Q: What does SevenNet-l3i5 (machine-learned potential) give for a (010) slab of BiSO3F (P2_1/m) (film thickness 3.5 Å)?
A: The surface formation energy is 0.31 J/m².

Q: What does DFT-r2SCAN give for a (110) slab of YMg2Sr (P4/mmm) (film thickness 5.6 Å)?
A: The D(E) averaged from about 0.2 eV below to about 0.2 eV above E_F is 0.925 states/eV per atom.

Task: estimate the DFT-HSE06 result for TiCoNi6 (P4/mmm).
Answer: magnetic moment per atom 0.55 μB per atom

Q: What does DFT (LDA) give for Te_Sb (site 2 of 5) in Al4Ga2AsSb5 (C2) (substituted fraction x = 1/15) (remark: doubtful: it includes the strain energy of another functional's geometry)?
A: The ΔE_sub is 0.12 eV.

Task: estimate the mBEEF result for V_Fe (q = 0) (14-fold site) in AlCoFe (P3m1) (36 atoms per supercell, pure elements as reference) (remark: doubtful: it includes the strain energy of another functional's geometry).
Answer: energy of formation 0.93 eV

Task: estimate the DFT-HSE06 result for a (10-10) slab of YLaP2 (R-3m) (film thickness 10.6 Å).
Answer: VBM depth below vacuum 3.56 eV

Task: estimate the PET-MAD-S 1.6 (machine-learned potential) result for the (110) surface of zinc-blende BP (F-43m) (4.8 Å film).
Answer: surface formation energy 2.10 J/m²

Task: estimate the DFT-PBEsol result for a (11-20) slab of CoAuIn2Sb2 (R-3m) (film thickness 4.4 Å).
Answer: work function 4.36 eV